Simulation summary

* diffusion of the Ti self-interstitial along the Σ3 (111)[1-10] symmetric tilt grain boundary in rock-salt TiN: DFT-r2SCAN (remark: not checked against measurements) segregation energy from the same defect in bulk TiN (negative if bound) -1.66 eV